Simulation summary

| compound | space group | system | functional | remark | surface energy γ [J/m2] |
|---|---|---|---|---|---|
| NaSrP | P4/nmm | (001) surface | r2SCAN | - | 0.60 |
| rhombohedral Ba6Ni3ScHfOsO18 | R3m | (10-17) surface plane | r2SCAN | may be polar | 1.18 |
| tetragonal Ag2HgGeTe4 | I-4 | (110) surface plane | r²SCAN+D4 | - | 0.41 |
| Lu5Cu3O12 | Pc | (111) surface | r²SCAN+U | - | 1.21 |
| monoclinic intermetallic Nb2VMn6 | Cm | (10-1) surface plane | r2SCAN | - | 2.12 |
| orthorhombic bismuth orthophosphate (BiPO4) | Pnma | (001) surface plane | r2SCAN | - | 0.51 |
| NaFePd6 | Fm-3m | (100) surface | r2SCAN | - | 1.44 |
| monoclinic Rb3AsTeSeS2 | P2_1/c | (10-2) surface plane | r2SCAN | - | 0.19 |
| MgBe3C2 | P63mc | (0001) surface | r2SCAN | may be polar | 0.87 |
| ScCo2Ge | Fm-3m | (331) surface | r2SCAN | - | 1.86 |
| V12Cu3Ga4AlN4 | R3 | (11-20) surface | r2SCAN | - | 2.51 |
| monoclinic Mn2IrPtAlSi | P2_1/m | (201) surface plane | r2SCAN | - | 1.69 |